Formula & Case & Method & Remark & Energy relative to the wurtzite phase [meV per formula unit] \\
\hline
layered hexagonal (held flat) Zn0.67Mg0.33O with Sn on 4.17% of the cation sites and compensating vacancies on 4.17% of the cation sites & stress-free, one quasi-random Zn28Mg16Sn2O48 cell & HSE06 on r2SCAN+rVV10 geometries & not checked against measurements & 25.1 \\
rock salt ZnO with Ca on 16.7% of the cation sites & stress-free, one quasi-random Zn40Ca8O48 cell & HSE06 on r2SCAN+rVV10 geometries & the same calculation in r2SCAN+rVV10 missed its lab check & 189.9 \\
B1-phase Al$_{0.67}$Sc$_{0.33}$N with Ca occupying 4.17% and Ti occupying 4.17% of cation sites & fully relaxed, single Al$_{28}$Sc$_{16}$Ti$_{2}$Ca$_{2}$N$_{48}$ SQS & PBEsol & the same calculation in r2SCAN+rVV10 missed its lab check & 17.5 \\
B1-phase AlN with Sr occupying 12.5% and Hf occupying 12.5% of cation sites & fully relaxed, single Al$_{36}$Sr$_{6}$Hf$_{6}$N$_{48}$ SQS & HSE06 on r2SCAN+rVV10 geometries & the same calculation in r2SCAN+rVV10 missed its lab check & 342.1 \\